Simulation summary

Ra2AuO3 [Immm], (001) surface, 20.1 Å film; HSE; WF: 1.34 eV